Calculated properties

* BaFe2HfO6 (R3), +2% biaxial strain in the (10-10) plane, other dimensions held: DFT-PBE (remark: doubtful) average electron effective mass 4.61 mₑ